ZrPdAl5 (space group P4/mmm), substitutional Zn on the Al site (ZnAl) (11-fold site), 1 in 20 by AM05 => DOS within ~0.4 eV of EF 0.376 states/eV per atom
Al8N4As3P (space group Cm) by AM05 => DOS within ~0.4 eV of EF 0.091 states/eV per atom
SrRhGe2Si (space group I4mm) by r2SCAN+SOC => DOS within ~0.4 eV of EF 0.352 states/eV per atom
Sn7SiGe8 (space group Cm) by LDA => DOS within ~0.4 eV of EF 0.124 states/eV per atom
VHf2TaC4 (space group R-3m), substitutional Nb on the Hf site (Nb_Hf), 1 in 8 by HSE06 => DOS within ~0.4 eV of EF 0.266 states/eV per atom
Ca4Ir4RuAu3 (space group P2/m) by r2SCAN => DOS within ~0.4 eV of EF 0.627 states/eV per atom, Voigt–Reuss–Hill shear modulus 52.94 GPa, Young's modulus E in the Hill approximation 140.7 GPa, E_mix (ref. CaIrAu and CaIrRu, both Imma) -24.66 meV/atom, Poisson's ratio (Voigt–Reuss–Hill average) 0.329, polycrystalline longitudinal sound velocity 4.172 km/s
Mg14ZrNi (space group P-6m2) by optPBE-vdW => DOS within ~0.4 eV of EF 0.500 states/eV per atom
VRh3 (space group Pm-3m), substitutional Fe on the vanadium site (Fe_V), 1 in 8 by PBEsol => DOS within ~0.4 eV of EF 0.777 states/eV per atom, spin polarization near EF 5.28 %, total spin moment per cell 4.142 Bohr magnetons, largest on-site spin moment 3.114 Bohr magnetons
TaMo8 (space group I4/mmm) by HISS => DOS within ~0.4 eV of EF 0.399 states/eV per atom
Sr2NiGe (space group R3m), substitutional Zn on the Ge site (ZnGe), 1 in 7 by BLYP => DOS within ~0.4 eV of EF 0.769 states/eV per atom
NbMoS2Se2 (space group P-6m2), substitutional In on the Mo site (InMo), 1 in 4 by GFN1-xTB (tight binding) (remark: doubtful: it relaxed to a cell whose proportions differ from the given one's by over 8%) => DOS within ~0.4 eV of EF 0.867 states/eV per atom
PtPd9Au2 (space group P4/mmm), neutral Au vacancy (VAu), 24-atom cell by LDA => DOS within ~0.4 eV of EF 1.552 states/eV per atom
Zr3InN (space group Cmcm) by r2SCAN => DOS within ~0.4 eV of EF 0.531 states/eV per atom
TiCoSi (space group P-62m), substitutional Ni on the Co site (NiCo), 1 in 9 by optB88-vdW => DOS within ~0.4 eV of EF 0.717 states/eV per atom
MgAuIn (space group P-62m) by PBEsol => DOS within ~0.4 eV of EF 0.310 states/eV per atom
ScZr12Al3 (space group P4/mmm), neutral Zr vacancy (site 4 of 5), 32-atom cell by r2SCAN => DOS within ~0.4 eV of EF 1.002 states/eV per atom
NbMo2CrN4 (space group P3m1), substitutional vanadium on the Nb site, 1 in 4 by HSE12s (remark: doubtful: the cells may differ in a second way, such as a distortion that only some of them made, so their differences needn't come from the stated change) => DOS within ~0.4 eV of EF 0.313 states/eV per atom
Fe14CoNi (space group I4/mmm) by vdW-DF2 => DOS within ~0.4 eV of EF 0.974 states/eV per atom, spin polarization near EF -5.56 %, largest on-site spin moment 2.531 Bohr magnetons, E_mix (ref. Fe7Co and Fe7Ni, both P4/mmm) -1.333 meV/atom
Y2Cu7Al (space group P-4m2) by LDA => DOS within ~0.4 eV of EF 0.524 states/eV per atom
Au4InSn5 (space group C2/m) by HSE06 => DOS within ~0.4 eV of EF 0.330 states/eV per atom
Sr2Ir3CuGa4 (space group P-4m2) by PBEsol => DOS within ~0.4 eV of EF 0.461 states/eV per atom
Sc4Sb3Se (space group Pmm2) by PBEsol => DOS within ~0.4 eV of EF 0.402 states/eV per atom
Y2RhGa6 (space group P-3), neutral Y vacancy (VY), 27-atom cell by optB88-vdW => DOS within ~0.4 eV of EF 0.508 states/eV per atom
Hf2PdGe2 (space group P4/mbm), substitutional Al on the Ge site (AlGe), 1 in 12 by BEEF-vdW => DOS within ~0.4 eV of EF 0.413 states/eV per atom